Calculated properties

Se substituting for Br in K2PtBr4 in P4/mmm (under +2.4% of biaxial strain in the (001) plane (on the ordered crystal's own axes), 25% Se) was studied in PBE, where its theoretical largest spacing between adjacent energy levels near the Fermi level equals 0.915 eV and its theoretical HOMO-LUMO gap equals 0.000 eV.